* LaAlO3 (amorphous), reaction La-O + NH3 → La-NH2 + H-O of one molecule with one La-O bond, at one 2.59 Å bond picked as typical, with the attacked La bonded to 7 O, and the leaving O to 1 Al and 3 La at angles of 92°, 99° and 102° to the bond, with the molecule beside it, before it reacts: r2SCAN+rVV10 (remark: a learned potential made the glass; other bonds change too) distance from the attacked La to the leaving O 2.60 Å, distance from the attacked La to the molecule's N 2.62 Å, distance from the molecule's N to the transferred H 1.03 Å, distance from the leaving O to the transferred H 4.33 Å